{"formula": "Mg14YSn", "sg": "P-6m2", "case": "neutral H interstitial, 32-atom cell", "xc": "rMS-RPBEl", "density of states N(E) averaged over approximately EF ± 0.4 eV [states/eV per atom]": 0.471}
{"formula": "HgF2", "sg": "Fm-3m", "case": "(110) surface, 9.8 Å film", "xc": "DFT-HSE06", "IP [eV]": 8.4}
{"formula": "Ag1 Au4 Sn1", "sg": "No. 12", "xc": "HISS", "density of states N(E) averaged over approximately EF ± 0.2 eV [states/eV per atom]": 0.206}
{"formula": "Al1 Cu2 In1 Te4", "sg": "No. 121", "case": "Ag_{Cu} center, 10% Ag", "xc": "DFT-PBEsol", "calculated largest eigenvalue gap in the neighborhood of the Fermi level [eV]": 0.271, "calculated energy gap between occupied and unoccupied states [eV]": 0.271}
{"formula": "Ga2 In3 Mg4", "sg": "No. 12", "case": "V_{In} (q = 0) center (next to 3 Ga, 2 In and 7 Mg), 36-atom cell, from the pure elements", "xc": "MACE-MPA-0 (machine-learned potential)", "energy of formation [eV]": 0.6}
{"formula": "Ag5 Ti2(110) surface", "sg": "No. 139", "case": "6.1 Å film", "xc": "DFT-PBEsol", "surface formation energy [J/m^2]": 1.5}
{"formula": "Ir1 Mn1 Rh1 Ta1", "sg": "No. 119", "case": "Ir_{Mn} (q = 0) center, 32-atom cell", "xc": "PBEsol+DMFT", "largest persistent d-electron local moment in the paramagnet [Bohr magnetons]": 3.413, "largest instantaneous d-electron local moment [Bohr magnetons]": 3.612}
{"formula": "cubic perovskite strontium ferrate(IV)", "sg": "No. 221", "case": "Ru_{Fe} center, 1 in 7", "xc": "DFT-r2SCAN", "length of lattice vector a [Å]": 3.852, "average distance from the dopant site to its 6 nearest neighbors [Å]": 1.943, "volumetric strain based on volume per atom [%]": 1.967}
{"formula": "Ba4SrB3N6", "sg": "Im-3m", "case": "neutral N vacancy, 28-atom cell, from the pure elements", "xc": "SCAN+rVV10", "remark": "doubtful: it includes the strain energy of another functional's geometry", "energy of formation [eV]": 4.2}
{"formula": "Ca1 Mo2 O4", "sg": "No. 74", "case": "vanadium-on-molybdenum substitution, 1 in 8", "xc": "DFT-HSE06", "substitution energy E_sub [eV]": -2.6}
{"formula": "MgZr2", "sg": "C2/m", "case": "(10-11) surface, 13.7 Å film", "xc": "DFT-PBEsol", "vacuum work function [eV]": 3.9}
{"formula": "Ge1 Hf1 Ta1(001) surface", "sg": "No. 129", "case": "14.8 Å film", "xc": "PET-OMat-S (machine-learned potential)", "surface formation energy [J/m^2]": 1.7}
{"formula": "C1 P3 S4 Y8", "sg": "No. 166", "case": "Y_{i} (q = 0) center, 32-atom cell", "xc": "DFT-PBEsol", "density of states N(E) averaged over approximately EF ± 0.4 eV [states/eV per atom]": 0.356}
{"formula": "S2 Sc3 Se1(100) surface", "sg": "No. 71", "case": "5.5 Å film", "xc": "HSE12s", "vacuum work function [eV]": 2.7}
{"formula": "Ir3 Ni3 Zr2", "sg": "No. 47", "case": "Fe_{Ir} center (site 3 of 3), 16.7% Fe", "xc": "PBEsol+DMFT", "largest persistent d-electron local moment in the paramagnet [Bohr magnetons]": 2.266, "largest instantaneous d-electron local moment [Bohr magnetons]": 2.555}
{"formula": "In1 Na2 S4 Tl1", "sg": "No. 10", "case": "Cd_{Tl} center, 1 in 4", "xc": "PET-OMat-S (machine-learned potential)", "substitution energy E_sub [eV]": -0.3}
{"formula": "P8 Sc3 Y5", "sg": "No. 166", "xc": "PET-OMAD-S (machine-learned potential)", "modulus of rigidity (Hill average) [GPa]": 57.40, "E_VRH [GPa]": 141.1, "elastic tensor component C11 [GPa]": 158.3, "elastic tensor component C12 [GPa]": 42.05, "elastic tensor component C13 [GPa]": 59.57, "elastic tensor component C33 [GPa]": 141.6}
{"formula": "Ru1 Sc2 Zn4", "sg": "No. 129", "xc": "HISS", "calculated band-gap energy [eV]": 0.0}
{"formula": "Ba2 O6 Sn1 Zr1", "sg": "No. 139", "case": "F_{O} center, 1 in 18", "xc": "DFT-PBEsol", "substitution energy E_sub [eV]": 1.2}
{"formula": "Ge1 Si1", "sg": "No. 38", "case": "V_{Si} (q = 0) center (next to 3 Ge and 1 Si), under +1.5% of biaxial strain in the (10-10) plane, 32-atom cell", "xc": "DFT-HSE06", "calculated energy gap between occupied and unoccupied states [eV]": 0.000}
{"formula": "Bi1 Br6 Cs1 Li2(11-20) surface", "sg": "No. 148", "case": "3.5 Å film", "xc": "r2SCAN+rVV10", "surface formation energy [J/m^2]": 0.3}
{"formula": "L12 FePd3", "sg": "Pm-3m", "case": "Si substituting for Pd, 1 in 24", "xc": "DFT-PBEsol", "largest single-site spin moment (m_max) [Bohr magnetons]": 3.316}
{"formula": "Ca3 Ga3 Ge2 Rh1(10-10) surface", "sg": "No. 189", "case": "5.9 Å film", "xc": "DFT-PBEsol", "vacuum work function [eV]": 3.4}
{"formula": "Al4 Ga2 N3 P3", "sg": "No. 8", "case": "P_{Ga} (q = 0) center (4-fold site), 24-atom cell, from the pure elements", "xc": "DFT (LDA)", "remark": "doubtful: it includes the strain energy of another functional's geometry", "energy of formation [eV]": 2.0}